Calculated properties

At the r²SCAN + harmonic transition-state theory level, a regular Si-O bond near the interface of SiO2 on the polar faces of 4H-SiC (0.1 Å into the amorphous SiO2 from interface 1, the Si face, (0001), of 4H-SiC against SiO2, total charge 0, reaction: Si-O + H2 → Si-H + H-O) (remark: one path at one site in one model; only H's modes are counted; no tunnelling; not checked against measurements) shows a kinetic isotope effect on the reverse rate constant, kH/kD, at 125 °C of 4.0 and a kinetic isotope effect on the reverse rate constant, kH/kD, at 400 °C of 2.5. At the r²SCAN + harmonic transition-state theory level, near-interface trivalent silicon (two Si back bonds, one O back bond), HfSiO4 on Si(001) (0.6 Å into the Si from interface 2, the lower (001) face of Si against HfSiO4, total charge 0, reaction: Si-H → bare Si + H in a nearby bond) (remark: one path at one site in one model; the products have a lower arrangement; only H's modes are counted; no tunnelling; the same calculation in HSE06 missed its lab check) shows a kinetic isotope effect on the reverse rate constant, kH/kD, at 125 °C of 1.7 and a kinetic isotope effect on the reverse rate constant, kH/kD, at 400 °C of 1.5.